cubic MgAgPdZn [F-43m, No. 216]
functional: rSCAN
theoretical E<sub>g</sub>: 0.00 eV

trigonal Ga<sub>5</sub>Al<sub>3</sub>N<sub>8</sub> [P3m1, No. 156]
functional: HSE
theoretical E<sub>g</sub>: 3.81 eV

monoclinic CsRbH<sub>4</sub>P<sub>2</sub> [Pm, No. 6]
functional: MACE-MPA-0+D3(BJ) (machine-learned potential)
remark: doubtful: it relaxed to a cell whose proportions differ from the given one's by over 8%
atomic volume: 22.0 A^3/atom

orthorhombic Ga<sub>2</sub>AlN<sub>3</sub> [Imm2, No. 44], -1% biaxial strain parallel to (001)
functional: r²SCAN
maximum first-shell Al–neighbour separation r<sub>max</sub>: 1.889 angstrom
lattice strain perpendicular to the (001) planes: 1.053 %